Computed values

## (10-13) grain boundary in Ru with interstitial O at site 1 and substitutional O at the tight site
LDA (SIESTA, on a learned potential's structure, single-ζ) results
specific resistance: 0.609 fΩ m²

## O/Ru(0001) at +2% strain after exposure to 3 L of O2 at 400 K
BEEF-vdW (VASP) results
adsorption energy of the last O atoms: -2.17 eV
mean O adsorption energy: -2.57 eV

## oxygen on Pt(111) at -1% strain
BEEF-vdW (Quantum ESPRESSO, free layers: 3, k points: 12, layers: 6) results
O adsorption energy at 1/4 ML: -0.94 eV

## Σ5(310) tilt boundary in copper with carbon both occupying interstice 2 and replacing the large-volume host atom, and sulfur replacing the small-volume host atom
r2SCAN meta-GGA results
segregation energy per defect: -1.18 eV
boundary energy: -1.85 J/m²
excess volume: 2.00 Å

## C-decorated (10-13) grain boundary of Ru (interstitial site no. 1)
r²SCAN (our DFT code, on a learned potential's structure, mesh ang: 28, transmission mesh ang: 180) results
specific resistance: 0.381 fΩ m²

## oxygen on Zr(0001), after 34.5 L of O2 at 450 K
r²SCAN (VASP) results
adsorption energy of the last O atoms: -6.12 eV
mean O adsorption energy: -6.21 eV

## tin interstitial at site 1 (2 Ti and 8 Si neighbours) in an amorphous Ti0.33Si0.67 contact layer on silicon (sample 1)
r2SCAN meta-GGA results
volume added by the dopant: 15.2 Å³
energy left once the dopant is taken out: 0.00050 eV
volume change left once the dopant is taken out, in size: 0.14 Å³

## a-Ti0.50Si0.50/Si (contact sample 14, dopant: B_Si, plane 4, site 4, NN: 4 Si)
HSE06 + SOC results
segregation energy from the bulk: -0.81 eV
shift of the electron barrier: 0.580 eV

## As for Ge in plane 3 (site 1, with 4 Ge as neighbours) at a contact of amorphous Ti0.50Ge0.50 on Ge, sample 2
r²SCAN (VASP, unrelaxed, k points: 4) results
segregation energy from the bulk: -0.51 eV
shift of the electron barrier: -0.424 eV

## Σ27(115) copper grain boundary with the atom at its large-volume site removed
r²SCAN (our DFT code, on a learned potential's structure) results
specific resistance: 0.408 fΩ m²

## O_ads on (0001)-oriented Os
RPA (GPAW, free layers: 2, k points: 12, layers: 4) results
O adsorption energy from 1/2 to 1 ML: -1.64 eV

## B hopping along Si³⁺-Si³⁺-O at a Si(001)/SiO2 interface, model B (entry 2: Si-Si 2.26 Å, Si-O-Si 125°) with charge +1
HSE06 hybrid DFT results
formation energy relative to the atom in crystalline Si and a host with the same charge: 3.03 eV
energy change in the hop: -2.98 eV
migration barrier: 1.34 eV